gas-phase EI fragmentation pathway IrO(OH)2 + e⁻ → Ir(OH)2 + O⁺ + 2e⁻; ωB97M-V//ωB97X-D3(BJ) (remark: not checked against measurements; includes a large, rough spin-orbit shift; a ground state's spin is unsure; spin-contaminated); 0 K thermochemical limit for the reaction 18.38 eV
the gas-phase dissociative electron attachment e⁻ + LuH3 → LuH2⁻ + H; B2GP-PLYP-D3(BJ)//ωB97X-D3(BJ) (remark: not checked against measurements); 0 K thermochemical limit for the reaction 2.10 eV
gas-phase dissociative electron attachment e⁻ + Y(MeCp)2 → Y(MeCp) + MeCp⁻; ωB97M-V//ωB97X-D3(BJ) (remark: not checked against measurements; a ground state's spin is unsure); 0 K thermochemical limit for the reaction 2.43 eV
gas-phase dissociative electron attachment e⁻ + CH2=C=O → CHCO + H⁻, parent molecule: ketene; PBE0-D3(BJ)//ωB97X-D3(BJ) (remark: not checked against measurements); 0 K thermochemical limit for the reaction 3.80 eV